DFT results

## Hf2CuH2 (I4/mmm)
SevenNet-0 (machine-learned potential) results
remark: doubtful: it relaxed to a cell whose proportions differ from the given one's by over 8%; without LO-TO splitting
highest zone-center phonon frequency: 924 cm⁻¹

## Cd3ZnS3Te (P3m1), -1.5% biaxial strain in the (0001) plane
PBEsol results
remark: without LO-TO splitting
highest zone-center phonon frequency: 320 cm⁻¹

## Mg4SSe2Te (P-4m2)
r2SCAN results
remark: without LO-TO splitting
highest zone-center phonon frequency: 344 cm⁻¹

## Cu2ZrP2 (P-3m1), uniaxial ε_[0001] = +4.5%, ε_⊥ = 0
LDA results
remark: without LO-TO splitting
highest zone-center phonon frequency: 337 cm⁻¹

## GaAl4N2P3 (I-4m2)
PBEsol results
remark: without LO-TO splitting
highest zone-center phonon frequency: 581 cm⁻¹

## C3S2 (Cmce), under 1 GPa
LDA results
remark: without LO-TO splitting
highest zone-center phonon frequency: 2193 cm⁻¹

## In2Al5As7 (R3m)
r2SCAN results
remark: without LO-TO splitting
highest zone-center phonon frequency: 387 cm⁻¹

## Sr3SSe2 (P-3m1), +1% axial strain in the [1-100] direction
PET-MAD-S 1.6 (machine-learned potential) results
remark: without LO-TO splitting
highest zone-center phonon frequency: 242 cm⁻¹

## SrZn2TeO6 (R-3)
MACE-MPA-0+D3(BJ) (machine-learned potential) results
remark: without LO-TO splitting
highest zone-center phonon frequency: 651 cm⁻¹

## ZrTi2AgN (P4/mmm), +1% axial strain in the [110] direction
PBEsol results
remark: without LO-TO splitting
highest zone-center phonon frequency: 626 cm⁻¹

## Fe3PtB2 (Fmm2)
r2SCAN results
remark: without LO-TO splitting
highest zone-center phonon frequency: 507 cm⁻¹

## C2F6S (P21/m), at 1 GPa
r2SCAN+D3(BJ) results
remark: without LO-TO splitting
highest zone-center phonon frequency: 1832 cm⁻¹

## In2Au3Sb5 (R3m)
r2SCAN results
remark: without LO-TO splitting
highest zone-center phonon frequency: 168 cm⁻¹

## CuAl (Pnma), lattice fixed to that of AuAl
HSE06 results
remark: without LO-TO splitting
highest zone-center phonon frequency: 270 cm⁻¹

## Ga2AlB2N5 (Cm)
r2SCAN results
remark: without LO-TO splitting
highest zone-center phonon frequency: 1032 cm⁻¹

## TiNbO4 (I-4m2)
SevenNet-0 (machine-learned potential) results
remark: without LO-TO splitting
highest zone-center phonon frequency: 465 cm⁻¹

## MgHg4S4Se (R3m), ε_biax = -0.8% in the (0001) plane
r2SCAN results
remark: without LO-TO splitting
highest zone-center phonon frequency: 359 cm⁻¹

## MgHfIrAl (F-43m)
PBEsol results
remark: without LO-TO splitting
highest zone-center phonon frequency: 340 cm⁻¹

## Pt2B (P63/mmc), ε_biax = +2.25% in the (0001) plane
HSE06 results
remark: without LO-TO splitting
highest zone-center phonon frequency: 479 cm⁻¹

## NiPd2Zn (Fm-3m)
PET-OMat-S (machine-learned potential) results
remark: without LO-TO splitting
highest zone-center phonon frequency: 202 cm⁻¹

## SnGeS4 (I-4), +1.5% biaxial strain in the (100) plane
PBEsol results
remark: without LO-TO splitting
highest zone-center phonon frequency: 382 cm⁻¹

## MgAuCuSn (F-43m), lattice fixed to that of MgNiCuSn
PBEsol results
remark: without LO-TO splitting
highest zone-center phonon frequency: 291 cm⁻¹

## Nb2RuAg (P4/mmm), lattice fixed to that of Nb2RuNi
PET-OMat-S (machine-learned potential) results
remark: without LO-TO splitting
highest zone-center phonon frequency: 278 cm⁻¹

## ordered Mg0.75Hg0.25S (P-43m)
PET-OMAD-S (machine-learned potential) results
remark: without LO-TO splitting
highest zone-center phonon frequency: 342 cm⁻¹